Q: What does DFT-PBEsol give for orthorhombic ScNbSn4 (space group F222) (ε_biax = +2% in the (010) plane)?
A: The longest center-to-vertex distance in the Sc coordination polyhedron is 3.234 Å and the strain along the (010) plane normal is -0.678 %.

Task: estimate the DFT-PBEsol result for rhombohedral ordered In0.2Ga0.4Al0.4P (space group R3m) (ε_biax = -1.5% in the (11-20) plane).
Answer: cell volume per atom 20.8 Å³ per atom